Computed values

Within r2SCAN, orthorhombic Sn2SiGeO8 [#71] is found to have a computed widest gap near the Fermi level of 2.286 eV and a computed gap between filled and empty levels of 2.286 eV.